Computed values

1. NaAuSe2 (C2/m): HSE06 density 5.89 g/cm³, energy above competing phases 9 meV/atom
2. cadmium orthotellurate (P2₁/c): r²SCAN+rVV10 energy of formation -1.37 eV per atom
3. Cr₂CCl₂ (P3̄m1): r²SCAN+rVV10 volume 14.7 Å³ per atom
4. GaAl₃Te₆ (P1): HSE06 computed band gap 1.73 eV